Simulation summary

Q: What does transition-state theory on r²SCAN+rVV10 (no better than guessing on published processes) give for the initial uptake of RuO4 after the inhibitor trimethylamine (100 Pa; a layer with a one-molecule gap in each cell wherever it stays) on bare Ru(0001) surface versus a methylated amorphous SiO2 surface used to model SiOCH, with 2.8 Si-CH3 and 1.4 OH per nm² (at 10 Pa precursor) (remark: this method missed its lab check on sticking probabilities; first steps on ideal surfaces, not a film's selectivity; one patch of a glass that a learned potential made; the slab may have a lower form; this approach missed its lab check on selectivity; uptake on Ru(0001) may be too high; uptake on SiOCH may be too low)?
A: The log10 of the ratio of the uptake rate on Ru(0001) to that on SiOCH at 150 °C is 13.2, the log10 of the ratio of the uptake rate on Ru(0001) to that on SiOCH at 250 °C is 11.5 and the log10 of the ratio of the uptake rate on Ru(0001) to that on SiOCH at 350 °C is 10.2.